Simulation summary

| formula | symmetry | system | functional | result |
|---|---|---|---|---|
| Hg2Ga3 | I-43d | - | DFT (r2SCAN) | mean interband contribution to Im ε between 800 and 2500 nm 99.9; volume-normalized absorption cross-section of a small spherical particle in water, averaged over λ = 700–1350 nm 1.4 μm² per μm³; volume-normalized absorption cross-section of a small spherical particle in water, averaged over λ = 400–700 nm 7.2 μm² per μm³ |
| Na4Li8Sn3Sb | R3m | - | DFT (r2SCAN) | mean interband contribution to Im ε between 800 and 2500 nm 10.1; volume-normalized absorption cross-section of a small spherical particle in water, averaged over λ = 700–1350 nm 8.0 μm² per μm³; volume-normalized absorption cross-section of a small spherical particle in water, averaged over λ = 400–700 nm 9.4 μm² per μm³ |
| Ti3V2O6 | C2/m | wavelength: 633, thickness: 10 | DFT (r2SCAN) | mean interband contribution to Im ε between 800 and 2500 nm 9.6 |
| Ta2Zn3Al14Ge | I4/mmm | - | DFT (r2SCAN) | mean interband contribution to Im ε between 800 and 2500 nm 104.1; volume-normalized absorption cross-section of a small spherical particle in water, averaged over λ = 700–1350 nm 2.2 μm² per μm³; volume-normalized absorption cross-section of a small spherical particle in water, averaged over λ = 400–700 nm 8.6 μm² per μm³ |
| DyNi4In | F-43m | - | DFT (r2SCAN) | mean interband contribution to Im ε between 800 and 2500 nm 53.7; volume-normalized absorption cross-section of a small spherical particle in water, averaged over λ = 700–1350 nm 4.2 μm² per μm³; volume-normalized absorption cross-section of a small spherical particle in water, averaged over λ = 400–700 nm 20.3 μm² per μm³ |
| Bi3SiS6 | Cmc21 | - | r2SCAN+rVV10 | mean interband contribution to Im ε between 800 and 2500 nm 7.7; volume-normalized absorption cross-section of a small spherical particle in water, averaged over λ = 700–1350 nm 6.6 μm² per μm³; volume-normalized absorption cross-section of a small spherical particle in water, averaged over λ = 400–700 nm 4.3 μm² per μm³ |
| Pa2Fe3Co | R-3m | - | DFT (r2SCAN) | mean interband contribution to Im ε between 800 and 2500 nm 57.8; volume-normalized absorption cross-section of a small spherical particle in water, averaged over λ = 700–1350 nm 3.0 μm² per μm³; volume-normalized absorption cross-section of a small spherical particle in water, averaged over λ = 400–700 nm 8.3 μm² per μm³ |
| Ca4YIr | I4/m | - | DFT (r2SCAN) | mean interband contribution to Im ε between 800 and 2500 nm 31.1; volume-normalized absorption cross-section of a small spherical particle in water, averaged over λ = 700–1350 nm 6.3 μm² per μm³; volume-normalized absorption cross-section of a small spherical particle in water, averaged over λ = 400–700 nm 38.1 μm² per μm³ |
| Zr8S | P63/mcm | - | DFT (r2SCAN) | mean interband contribution to Im ε between 800 and 2500 nm 52.3; volume-normalized absorption cross-section of a small spherical particle in water, averaged over λ = 700–1350 nm 4.1 μm² per μm³; volume-normalized absorption cross-section of a small spherical particle in water, averaged over λ = 400–700 nm 13.8 μm² per μm³ |